* Li2TaNbO6 (space group No. 146): DFT-LDA (remark: doubtful: it includes the strain energy of another functional's geometry) enthalpy of mixing ΔH_mix from the R3c end members LiTaO3 and LiNbO3 2.041 meV atom⁻¹